Simulation summary

r²SCAN+rVV10 run on As2Se3(010)/ZnSnSb2(110) finished: work of separation (WoS) = 0.41 J/m^2, shortest interatomic distance across the interface = 2.62 Å, interfacial dipole energy = 0.21 eV
r²SCAN+rVV10 with HSE06 band edges run on AlTaO4(010) with a BaMg2Sb2(10-11) overlayer finished: valence band offset Ev(film) − Ev(substrate) = 3.76 eV, conduction band offset Ec(film) − Ec(substrate) = -0.06 eV